LDA predicts that MoS<sub>2</sub>Te<sub>2</sub>Ti in P3m1 (at the lattice parameters of ZrMoS<sub>2</sub>Te<sub>2</sub>) has a mean density of states in a window of roughly ±0.2 eV centred on E<sub>F</sub> of 0.482 states/eV per atom.